Computed values

compound & case & theory & remark & result \\
\hline
a-SiOₓ (x = 1.75, Si40O70 model) & reaction Si-O + HBr → Si-Br + H-O of one molecule with one Si-O bond, single typical bond, r = 1.63 Å, nearest neighbors 3 O + 1 Si for the attacked Si and 2 Si for the leaving O, θ(Si–O–Si) = 147° & r²SCAN+rVV10 & the glass is a bond-switching model; the attacked bond doesn't fully break & ΔZPE of reaction (vs. free molecule + bare glass) 0.14 eV \\
H-terminated Ge(100)-(2×1) (one H per dimer atom) & etch step (*Ge)2(*GeH)Ge• + PF5(g) → (*Ge)2(*GeH)GeF + PF4(g) (the dangling bond taking F from PF5), computational cell spanning 1.28 nm² in the surface plane & r²SCAN+rVV10 & other bonds change too & zero-point energy correction to the reaction energy from separated reactants to separated products -0.08 eV \\
amorphous InGaZnO4 & reaction Zn-O + HCl → Zn-Cl + H-O of one molecule with one Zn-O bond, at one 1.98 Å bond picked as typical, with the attacked Zn bonded to 4 O, and the leaving O to 3 Zn and 1 In at angles of 86°, 109° and 114° to the bond & r²SCAN+rVV10 & a learned potential made the glass; other bonds change too; the molecule falls apart with no barrier; the attacked bond doesn't fully break; includes a lasting rearrangement of the glass & ΔZPE of reaction (vs. free molecule + bare glass) 0.17 eV \\
MgCl2(10-14) & ligand transfer Cl* + Hdmae → dmae* + HCl (dmae = 2-dimethylaminoethoxide), which hands dmae to a top Mg atom (originally bonded to 5 Cl), 1.56 nm² cell & r²SCAN+rVV10 & the product has a lower form & zero-point energy correction to the reaction energy, from separated reactants to separated products -0.15 eV \\
hydroxylated m-HfO2(-111) with 2.3 terminal and 2.3 bridging OH groups per nm² & reaction O-H* + NiCp2 → O-Ni(C5H5)* + CpH (first ligand exchange), cell cross-section 1.31 nm² parallel to the surface & r²SCAN+rVV10 & a structure isn't fully relaxed & zero-point energy correction to the reaction energy from the separated reactants to the separated products -0.02 eV \\
otherwise clean GaP(110) surface & reaction H2(g) + Cl* → H* + HCl(g) (exchange with a surface group; the molecule's H atom bonds to the surface group's Cl atom, and the rest of the molecule stays on the surface) at a surface Ga atom, with H bonded to a neighboring P, cell area 1.25 nm² & r²SCAN+rVV10 & - & zero-point energy correction to the reaction energy (separated reactants to separated products) 0.07 eV \\
Ru(10-10) with 6.5 Cl per nm² on its terrace & etch step *RuCl3 + *Cl → RuCl4(g) (the Ru is an adatom, and takes Cl from the terrace), 0.92 nm² cell & r²SCAN+rVV10 & a structure isn't fully relaxed; r2SCAN+rVV10's magnetism here may be an artefact; the open-shell product is less sure & ΔZPE of reaction with the products at infinite separation -0.06 eV \\
Si0.5Ge0.5(100)-2×1 with one H saturating the dangling bond of each dimer atom & etch step H2O2(g) → H2O (near the surface, with no covalent bond to it) + O (on the site's neighbour Ge and a further Ge), with the surface's Ge-Ge parted (the first reaction of H2O2 near the Si-Ge back bond of (*Ge)(*GeH)(*Si)SiH), near the site: one Ge that starts bonded to Si at 2.40, Ge at 2.43, Ge at 2.45 and Ge at 2.45 Å, 1.22 nm² cell & r²SCAN+rVV10 & a structure isn't fully relaxed; one random arrangement of the alloy & ZPE correction to the reaction energy (separated reactants → product) -0.03 eV \\
amorphous Si3N4 terminated with 4.3 F atoms and 4.3 NH groups per nm² & etch step (*N)3SiF + HF(g) + HF(g) → (*N)2SiF2 + *NH + HF(g) (HF breaking the Si-N back bond, with a second HF as the proton's relay), Si center, neighbors before reaction F (1.58 Å), N (1.73 Å), N (1.77 Å) and N (1.80 Å), scission of the 1.80 Å bond, 1.16 nm² cell & r²SCAN+rVV10 & its edge-sharing tetrahedra may be unusually reactive; one patch of a glass that a learned potential made; one site of one small amorphous model; the surface is metastable, as it has a lower form & zero-point energy correction to the reaction energy from separated reactants to separated products 0.14 eV \\
unpassivated TiN(100) surface & reaction Ti(OiPr)4 → Ti(OiPr)3* + OiPr* (dissociative adsorption), cell cross-section 1.16 nm² parallel to the surface & r²SCAN+rVV10 & a structure isn't fully relaxed & zero-point energy correction to the reaction energy from the separated reactants to the product 0.00 eV \\
F-terminated Si(100)-(2×1) (one F per dimer atom) & etch step (*Si)SnF3 → *SiF + SnF2(g) (SnF2 leaving; once the site has reacted with 2 F2; Sn in place of the reacting Si atom), computational cell spanning 1.18 nm² in the surface plane & r²SCAN+rVV10 & may include the relief of strain in an etched pit & ΔZPE of reaction to the separated products -0.03 eV \\
non-crystalline SnO2 & reaction Sn-O + H2O → Sn-OH + H-O of one molecule with one Sn-O bond, one representative bond, d(Sn–O) = 2.22 Å, forming ∠Sn–O–Sn = 113° and 139°, attacked Sn bound to 7 O, leaving O to 3 Sn & r²SCAN+rVV10 & a learned potential made the glass; other bonds change too; the attacked bond doesn't fully break & ΔZPE of reaction (vs. free molecule + bare glass) 0.15 eV \\
bare Pt(111) & reaction Co(C5H5)(CO)* → Co(C5H5)* + CO* (further dissociation; following CoCp(CO)2 → Co(C5H5)(CO)* + CO*; the grafted Co is bonded to three Pt of the surface), 1.07 nm² cell & r²SCAN+rVV10 & its electronic state is in doubt; the initial surface has a lower form & zero-point correction to ΔE_rxn -0.03 eV \\
amorphous La2Si2O7 & reaction Si-O + HF → Si-F + H-O of one molecule with one Si-O bond, at one 1.61 Å bond picked as typical, with the attacked Si bonded to 4 O, and the leaving O to 1 Si and 3 La at angles of 94°, 96° and 145° to the bond & r²SCAN+rVV10 & a learned potential made the glass; other bonds change too; the attacked bond doesn't fully break & ΔZPE of reaction (vs. free molecule + bare glass) 0.12 eV \\
Ir(111) with its terrace covered by 8.8 O per nm² & etch step *IrO2 + *O → IrO3(g) (the Ir is an adatom, and takes O from the terrace), simulation cell with a 1.02 nm² cross-section parallel to the surface & r²SCAN+rVV10 & its electronic state is in doubt; the open-shell product is less sure & ΔZPE of reaction with the products at infinite separation -0.07 eV \\
RuAl(110) with 4.0 F per nm² on its terrace & etch step *RuF + *F → RuF2(g) (the Ru is an adatom, and takes F from the terrace), 1.00 nm² cell & r²SCAN+rVV10 & r2SCAN+rVV10's magnetism here may be an artefact; the open-shell product is less sure & ΔZPE of reaction with the products at infinite separation -0.03 eV \\
hydroxylated hexagonal La2O3(0001), with 10.0 OH per nm² & etch step *La + *OH + HCl(g) → *La-Cl + H2O(g) (HCl turning OH into H2O), computational cell spanning 1.20 nm² in the surface plane & r²SCAN+rVV10 & the surface has many forms, and lower ones may exist; the surface is metastable, as it has a lower form & zero-point energy correction to the reaction energy from separated reactants to separated products 0.08 eV \\
clean AlAs(001)-c(4×4)β & reaction Ga(C2H5)3(g) → Ga(C2H5)2* + C2H5* (dissociative adsorption) at the two atoms of one dimer (bare As and bare As), the dimer is the middle one of its block, 1.28 nm² cell & r²SCAN+rVV10 & other bonds change too & zero-point energy correction to the reaction energy from the separated reactants to the product 0.03 eV \\
amorphous HfSiO4 & reaction Si-O + CH3OH → Si-OCH3 + H-O of one molecule with one Si-O bond, at one 1.6 Å bond picked for a low transition state, with the attacked Si bonded to 4 O, and the leaving O to 1 Si and 1 Hf at an angle of 151° to the bond & r²SCAN+rVV10 & a learned potential made the glass; other bonds change too; the attacked bond doesn't fully break & ΔZPE of reaction (vs. free molecule + bare glass) 0.09 eV \\
otherwise clean GaSb(110) surface & reaction AsHC(CH3)3* → AsH* + H* + CH2C(CH3)2(g) (β-hydride elimination; the group's β H atom goes to a surface Sb atom that is three or more bonds from its site) at two bonded surface atoms (Ga-AsHC(CH3)3 and Sb-H), cell cross-section 1.58 nm² parallel to the surface & r²SCAN+rVV10 & - & ΔZPE of reaction (to separated products) -0.20 eV \\
diamond(100)-(2×1):H, one H on each dimer atom & etch step (*C)2(*CH)CH + F2(g) → (*C)(*CH)CHF + *CF (F2 breaking the C-C back bond), simulation cell with a 1.01 nm² cross-section parallel to the surface & r²SCAN+rVV10 & other bonds change too & zero-point energy correction to the reaction energy, from separated reactants to product 0.08 eV \\
amorphous AlN & reaction Al-N + CH3OH → Al-OCH3 + H-N of one molecule with one Al-N bond, at one 1.83 Å bond picked for a low product, with the attacked Al bonded to 4 N, and the leaving N to 3 Al at angles of 116° and 136° to the bond & r²SCAN+rVV10 & a learned potential made the glass; other bonds change too; the molecule falls apart with no barrier & ΔZPE of reaction (vs. free molecule + bare glass) 0.19 eV \\
Re(0001) with its terrace covered by 3.8 Cl per nm² & etch step *ReCl2 + *Cl → ReCl3(g) (the Re is an adatom, and takes Cl from the terrace), simulation cell with a 1.05 nm² cross-section parallel to the surface & r²SCAN+rVV10 & the open-shell product is less sure & ΔZPE of reaction with the products at infinite separation -0.04 eV \\
bare β-Mo2N(001) & etch step NF3(g) → 3 F (each on 1 Mo) + N (on 5 Mo) (NF3 breaking its N-F bond), 1.44 nm² cell & r²SCAN+rVV10 & its electronic state is in doubt; r2SCAN+rVV10's magnetism here may be an artefact; the surface is metastable, as it has a lower form & zero-point energy correction to the reaction energy, from separated reactants to product -0.03 eV \\
bare (010) face of alpha-phase MoO3 & ligand transfer O* + PF5 → O-PF4* + F*, which hands F to a top Mo atom (originally bonded to 6 O), simulation cell with a 1.29 nm² cross-section parallel to the surface & r²SCAN+rVV10 & the ligand ends on another atom; the slab may be too thin & zero-point energy correction to the reaction energy, from separated reactants to product 0.03 eV \\
clean copper (111) surface & reaction Cl* + AlMe2* → AlMe2Cl (ligand's removal by a reducing agent's fragment; following AlMe2Cl → AlMe2* + Cl*; the grafted Al is bonded to three Cu of the surface), cell cross-section 0.88 nm² parallel to the surface & r²SCAN+rVV10 & - & ΔZPE of reaction (to separated products) 0.01 eV \\
bare β-Ga2O3(010) & reaction H2 → H* + H* (dissociative adsorption), 1.37 nm² cell & r²SCAN+rVV10 & a product with both H on O may be much lower & zero-point energy correction to the reaction energy from the separated reactants to the product 0.23 eV \\